Crystal  Case  Functional  Remark  Activation energy for motion of an equal area of pristine domain wall [eV]
Ta substituting for Ti at the 180° domain wall on (100) in tetragonal BaTiO₃  a and b fixed to the SrTiO₃ lattice, q = +1, defect site (0.5, 0.5, 0.5) in the paraelectric reference cell, 65 Å² of wall per defect, wall kept planar as it moves  HSE06 on r²SCAN+rVV10 geometries  not checked against measurements; may not be converged with the cell's length  0.413
La_Hf + V_O complex at the (100)-plane 180° domain wall in Pca2₁ orthorhombic HfO₂  with the tetragonal pattern reversed and the polar layers in register, charge +1, defect at (0, 0, 0) and (0.25, -0.25, 0.25) of the non-polar parent's cell, 3-fold O site, one defect per 51 Å² of wall, wall moving with oxygen crossing the cation plane  r²SCAN on r²SCAN+rVV10 geometries  not checked against measurements  0.090
scandium replacing gallium paired with a vacancy of nitrogen at the 180-degree domain wall on (213̄0) in wurtzite GaN  kinked IDB*, kink spacing 2½ cells, migrating by kink motion, charge state +1, defect at fractional coordinates (0.333, 0.667, 0) and (0.333, 0.667, -0.5) of the nonpolar parent cell, one defect per 87 Å² of wall  LDA on r²SCAN+rVV10 geometries  not checked against measurements  1.146
Sr in place of Hf paired with a vacancy of O at the 180° domain wall on (010) in polar orthorhombic (Pca21) HfO2  with the tetragonal pattern kept and the polar layers in register, charge 0, defect at (0, 0, 0) and (0.25, -0.25, -0.25) of the non-polar parent's cell, 3-fold O site, one defect per 53 Å² of wall, wall moving with oxygen staying in its cation tetrahedron  LDA on r²SCAN+rVV10 geometries  not checked against measurements  0.191
Ca substituting for Al at the 180° domain wall on (101̄0) in wurtzite AlN  inversion domain boundary of zigzag IDB* type, charge state -1, wall area per defect 93 Å², wall advancing as a flat plane  r²SCAN+rVV10  not checked against measurements  3.109
O vacancy at the 180° domain boundary on the (110) plane in polar Pca2₁ HfO₂  with the tetragonal pattern reversed and the polar layers in register, charge +2, defect at (0.25, 0.75, 0.25) of the non-polar parent's cell, 3-fold O site, one defect per 73 Å² of wall, wall moving with oxygen crossing the cation plane  HSE06 on r²SCAN+rVV10 geometries  not checked against measurements; depends on the cell's width  0.308
Si_Hf at the head-to-tail 90° (011) DW in o-Hf₀.₅Zr₀.₅O₂ (Pca21)  a twin that exchanges b and c, by the operation (a,c,b), cations ordered in planes that alternate along a, charge 0, defect at (0, 0, 0) of the non-polar parent's cell, one defect per 75 Å² of wall, wall moving with oxygen staying in its cation tetrahedron  HSE06 on r²SCAN+rVV10 geometries  not checked against measurements  0.041
a proton bound to O at the 180° domain wall on (010) in polar orthorhombic (Pca21) HfO2  with the tetragonal pattern reversed and the polar layers in register, which is locally Pbca, charge +1, defect at (0.25, 0.75, 0.25) of the non-polar parent's cell, 3-fold O site, one defect per 53 Å² of wall, wall moving with oxygen crossing the cation plane  LDA on r²SCAN+rVV10 geometries  not checked against measurements  0.840